DFT results

Pb6S2SeTe3 in C2/m
functional: r2SCAN
remark: doubtful
hole mass (harmonic mean over directions): 0.136 m_e

Mg2KAlTe4 in I-42m
functional: PBEsol
remark: doubtful: it relaxed to a cell whose proportions differ from the given one's by over 8%
hole mass (harmonic mean over directions): 0.524 m_e

PbCdSnS3 in P3m1
functional: LDA
hole mass (harmonic mean over directions): 0.430 m_e

BiNbO4 in Cmc21
functional: PBEsol
hole mass (harmonic mean over directions): 1.443 m_e

Na2AgTlF6 in R3
functional: r2SCAN
remark: doubtful
hole mass (harmonic mean over directions): 7.839 m_e

BeMg3S2Se2 in R3m
functional: r2SCAN
hole mass (harmonic mean over directions): 0.643 m_e

Pb4SSeTe2 in Imma, +3% [010]/[001] shear strain
functional: PBEsol
remark: doubtful: the gap is so narrow that the bands may be inverted
hole mass (harmonic mean over directions): 0.104 m_e

LaInS2 in R-3m
functional: PBEsol
hole mass (harmonic mean over directions): 0.351 m_e